Simulation summary

rev-vdW-DF2 gives CH2CH on the mixed aluminum/ruthenium-terminated RuAl (110) surface (remark: this method missed its lab check; some starts fell apart, so it may be short-lived) a formation energy w.r.t. CH4(g) + H2(g) of 1.44 eV.
RPBE//rev-vdW-DF2 predicts that CH3C(O)2CHCO_ads on rhodium (100) (remark: the same calculation in rev-vdW-DF2 missed its lab check) has an energy of formation from CH4(g), H2O(g) and H2(g) of 6.60 eV.
rev-vdW-DF2 predicts that SiH2CH3 adsorbed on silicon-terminated IrSi(011) (lattice axes b < a < c) with a precoverage of 8.9 Cl per nm² (supercell area of 1.57 nm²) (remark: this method missed its lab check on clean surfaces) has an energy of formation from CH4(g), SiH4(g) and H2(g) of -0.88 eV and a change in adsorption energy relative to the clean surface (positive = weaker binding) of 0.46 eV.
r2SCAN+rVV10//rev-vdW-DF2 predicts that Al(dmap)Cl adsorbed on Al/Cu-terminated η2-CuAl(001) (axes b < c < a) (dmap: 1-dimethylamino-2-propoxide) (remark: the same calculation in rev-vdW-DF2 missed its lab check) has a formation energy with respect to solid Al and gas-phase CH4, H2O, NH3, HCl and H2 of 0.47 eV.
RPBE//rev-vdW-DF2 gives PF3-precovered Mo(110) (3.6 PF3 per nm²) with adsorbed CH2CH2OH (supercell area of 1.12 nm²) (remark: the same calculation in rev-vdW-DF2 missed its lab check on clean surfaces) an energy of formation from CH4(g), H2O(g) and H2(g) of 1.87 eV and a change in adsorption energy relative to the clean surface (positive = weaker binding) of -0.33 eV.
HSE predicts that V_O defect in the interface region of a-La2O3 on a-SiO2 (depth 3.1 Å from interface 1 into amorphous La2O3, site bonded to 4 La, E_F at VBM(a-La2O3), relative to gas-phase O2 molecules) (remark: one site in one model; a lower structure may be missing; not checked against measurements) has an E_form(q = +2) of -2.08 eV.
rev-vdW-DF2 predicts that NH2 on Ru(0001) with 11.8 preadsorbed F atoms per nm² (supercell area of 1.02 nm²) (remark: this method missed its lab check on clean surfaces) has a formation energy w.r.t. NH3(g) + H2(g) of -0.43 eV and a change in adsorption energy relative to the clean surface (positive = weaker binding) of 0.32 eV.
rev-vdW-DF2 predicts that Ni(Me-amd) adsorbed on Si-terminated NiSi2(111) precovered with 15.6 Ni per nm² (1.15 nm² cell, Me-amd: N,N'-dimethylacetamidinate) (remark: this method missed its lab check on clean surfaces) has an energy of formation from Ni(s), CH4(g), NH3(g) and H2(g) of 3.45 eV and a change in adsorption energy relative to the clean surface (positive = weaker binding) of 1.09 eV.
rev-vdW-DF2 predicts that Hf(HN(CH3)2)(N(CH3)2)(NH2)Cp adsorbed on Hf/N-terminated HfN(100) (remark: this method missed its lab check; some starts fell apart, so it may be short-lived) has an energy of formation from Hf(s), CH4(g), NH3(g) and H2(g) of 4.49 eV.
optB88-vdW//rev-vdW-DF2 gives Al(N(CH3)2)3Cl adsorbed on Al-terminated D0₂₃-ZrAl3(110) (remark: the same calculation in rev-vdW-DF2 missed its lab check) a formation energy relative to Al(s), CH4(g), NH3(g), HCl(g) and H2(g) of 0.13 eV.
RPBE//rev-vdW-DF2 predicts that SiHI* on CsCl-structured RuSi(110), Ru/Si-terminated, precovered with 14.4 Si nm⁻² (supercell area of 0.97 nm²) (remark: the same calculation in rev-vdW-DF2 missed its lab check on clean surfaces; the surface itself rearranges) has an energy of formation from SiH4(g), HI(g) and H2(g) of -0.53 eV and a change in adsorption energy relative to the clean surface (positive = weaker binding) of 0.63 eV.
HISS predicts that interstitial oxygen near the interface between amorphous HfO2 and the underlying amorphous In3GaZn2O8 (1.0 Å into the amorphous HfO2 from interface 1, bonded to 2 Hf + 1 O + 1 Zn at charge +2, bonded to 1 Hf + 1 In + 1 Zn at charge -2, Fermi level at the VBM of amorphous In3GaZn2O8, against O2 molecules) (remark: one site in one model; not checked against measurements) has an E_form(q = +1) of -0.92 eV, an E_form(q = 0) of 0.65 eV, an E_form(q = -1) of 3.22 eV and an E_form(q = -2) of 4.87 eV.
rev-vdW-DF2 gives PF2/Ni2Al3(10-11) (Al-terminated) (remark: this method missed its lab check; some starts fell apart, so it may be short-lived) an energy of formation from HF(g), PH3(g) and H2(g) of -1.89 eV.
r2SCAN+rVV10//rev-vdW-DF2 gives Al(CH3)2 adsorbed on the mixed aluminum/scandium-terminated (111) face of Al3Sc already covered with 8.6 CH3 species per square nanometer (supercell area of 1.16 nm²) (remark: the same calculation in rev-vdW-DF2 missed its lab check on clean surfaces) an E_f [reference phases: Al(s), CH4(g), H2(g)] of 1.62 eV and a change in adsorption energy relative to the clean surface (positive = weaker binding) of 1.29 eV.
RPBE//rev-vdW-DF2 gives SiN(CH3)2 on the mixed cobalt/silicon-terminated CoSi2 (110) surface (remark: the same calculation in rev-vdW-DF2 missed its lab check) a formation energy relative to CH4(g), NH3(g), SiH4(g) and H2(g) of 1.37 eV.
optB88-vdW//rev-vdW-DF2 gives Al(iPr-amd)Cl adsorbed on Al-terminated NiAl(100) (iPr-amd: N,N'-diisopropylacetamidinate) (remark: the same calculation in rev-vdW-DF2 missed its lab check) a formation energy relative to Al(s), CH4(g), NH3(g), HCl(g) and H2(g) of 1.54 eV.
HISS predicts that an interstitial H atom near the interface of a HfSiO4 layer on Si(001) (0.1 Å into the Si from interface 2, the lower (001) face of Si against HfSiO4, bonded to 1 O at charge +1, bonded to 1 Si at charge -1, Fermi level at the VBM of Si, against H2 molecules) (remark: one site in one model; its rebonding leaves an atom further out short of a bond; not checked against measurements) has an E_form(q = 0) of 1.37 eV and an E_form(q = -1) of 2.19 eV.
HISS predicts that an interstitial H atom near the interface of a GeO2 layer on Ge(001) (1.9 Å into a-GeO2 from interface 2, 1 O neighbours at q = +1, 1 Ge neighbours at q = -1, E_F = E_VBM(Ge), vs. H2 molecules) (remark: one site in one model; not checked against measurements) has an E_form(q = +1) of -0.37 eV.
HSE predicts that a near-interface hydrogen interstitial in HfO2/SiO2/strained Si0.75Ge0.25(001) (lattice-matched in plane to Si) (1.3 Å into the amorphous SiO2 from interface 1, the upper (001) face of Si0.75Ge0.25 against SiO2, bonded to 1 Si at charge +1, bonded to 1 Si at charge -1, Fermi level at the VBM of Si0.75Ge0.25, against H2 molecules) (remark: one site in one model; its rebonding leaves an atom further out short of a bond; not converged with the cell's size; not checked against measurements) has an E_form(q = +1) of 1.07 eV.
RPBE//rev-vdW-DF2 gives Pt(CO) adsorbed on Si-terminated PtSi(011) (axes b < a < c) precovered with 5.1 Cl per nm² (1.58 nm² cell) (remark: the same calculation in rev-vdW-DF2 missed its lab check on clean surfaces; the surface itself rearranges) an energy of formation from Pt(s), CH4(g), H2O(g) and H2(g) of 2.16 eV and a change in adsorption energy relative to the clean surface (positive = weaker binding) of 1.09 eV.
HSE gives Si on C's site near the interface of nitrided SiO2 on the polar faces of 4H-SiC (0.7 Å into the 4H-SiC from interface 1, the Si face, (0001), of 4H-SiC against nitrided SiO2, at a site bonded to 4 Si, Fermi level at the VBM of 4H-SiC, against Si and graphite) (remark: one site in one model; includes a wider rearrangement of the stack; not checked against measurements) an E_form(q = +2) of 1.74 eV, an E_form(q = +1) of 1.76 eV and an E_form(q = 0) of 3.11 eV.
optB88-vdW//rev-vdW-DF2 predicts that CH2C(O)CC(CH)O on Ir(211) with 3.7 preadsorbed O atoms per nm² (supercell area of 1.09 nm²) (remark: the same calculation in rev-vdW-DF2 missed its lab check on clean surfaces) has an energy of formation from CH4(g), H2O(g) and H2(g) of 6.29 eV and a change in adsorption energy relative to the clean surface (positive = weaker binding) of 1.27 eV.
HSE predicts that an N vacancy near the interface of SiO2 on Si3N4 (model 2) (0.4 Å into the amorphous SiO2 from interface 2, at a site bonded to 3 Si, Fermi level at the VBM of amorphous Si3N4, against N2 molecules) (remark: one site in one model; the defect moves or rebonds away from this site; not checked against measurements) has an E_form(q = 0) of 3.79 eV and an E_form(q = -1) of 5.73 eV.
HISS predicts that interstitial H near the interface of amorphous Al2O3 on monolayer MoS2 (0.1 Å into the monolayer MoS2 from interface 2, bonded to 1 O at charge +1, bonded to 1 Al at charge -1, Fermi level at the VBM of monolayer MoS2, against H2 molecules) (remark: one site in one model; includes a wider rearrangement of the stack; its depth differs with its charge; not checked against measurements) has an E_form(q = +1) of -3.94 eV.
RPBE//rev-vdW-DF2 gives SiH2CH3/CO-covered δ-Ni2Si(100) (b < a < c, Ni-terminated, 5.7 CO/nm²) (supercell area of 1.05 nm²) (remark: the same calculation in rev-vdW-DF2 missed its lab check on clean surfaces; the layer rearranges into a higher form than its reference, and a lower one may exist) an energy of formation from CH4(g), SiH4(g) and H2(g) of 0.03 eV and a change in adsorption energy relative to the clean surface (positive = weaker binding) of 0.96 eV.
r2SCAN+rVV10//rev-vdW-DF2 predicts that atomic Si adsorbed on Si-terminated tetragonal MoSi2(112) precovered with 14.5 O per nm² (supercell area of 1.24 nm²) (remark: the same calculation in rev-vdW-DF2 missed its lab check on clean surfaces; the surface itself rearranges; the layer rearranges into a higher form than its reference, and a lower one may exist; the layer has a lower arrangement that the search missed; may include a further rebuilding of the surface) has a formation energy w.r.t. SiH4(g) + H2(g) of 0.84 eV and a change in adsorption energy relative to the clean surface (positive = weaker binding) of 0.91 eV.
rev-vdW-DF2 predicts that SiBrN(CH3)2 bound to the Si-terminated (210) face of HfSi (unit cell with b < c < a) (remark: this method missed its lab check) has a formation energy with gas-phase CH4, NH3, SiH4, HBr and H2 molecules as reference of -0.98 eV.
HISS predicts that interstitial O in amorphous InGaZnO4 (cooled at 270 K/ps) (at a site where it rests at charge 0 as a peroxide ion, with O bonded to Ga at 2.05 Å, and O bonded to Zn at 1.98 Å, In at 2.28 Å, In at 2.29 Å, Fermi level at the conduction band minimum, against ½O2) (remark: a learned potential made the glass; not checked against measurements, and a related check on crystals missed; one site in one model) has an E_form, charge state -2 of -1.76 eV.
r²SCAN predicts that a near-interfacial O vacancy in the HfO2/InP(001) heterostructure (In-terminated substrate) (1.2 Å into the amorphous HfO2 from interface 1, the upper cation-terminated (001) face of InP against HfO2, at a site bonded to 2 Hf + 1 In, Fermi level at the VBM of InP, against O2 molecules) (remark: one site in one model; a nearby site is lower; a lower state of another sort isn't counted; a lower structure may be missing; not checked against measurements) has an E_form(q = +2) of 3.04 eV.
rev-vdW-DF2 predicts that Me-amd adsorbed on Al/Cu-terminated θ-CuAl2(101) (Me-amd: N,N'-dimethylacetamidinate) (remark: this method missed its lab check) has an energy of formation from CH4(g), NH3(g) and H2(g) of 2.85 eV.
rev-vdW-DF2 gives SiH2I adsorbed on Si-terminated TaSi2(10-12) precovered with 3.9 N(CH3)2 per nm² (1.53 nm² cell) (remark: this method missed its lab check on clean surfaces; the surface itself rearranges; the layer rearranges into a higher form than its reference, and a lower one may exist; an adsorbed state may be short-lived) an energy of formation from SiH4(g), HI(g) and H2(g) of -1.18 eV and a change in adsorption energy relative to the clean surface (positive = weaker binding) of 0.59 eV.
RPBE//rev-vdW-DF2 gives CH3C(CH3)NCH on a NiSi(010) surface terminated by both Ni and Si atoms (indexed with b < a < c) (remark: the same calculation in rev-vdW-DF2 missed its lab check) an energy of formation from CH4(g), NH3(g) and H2(g) of 4.76 eV.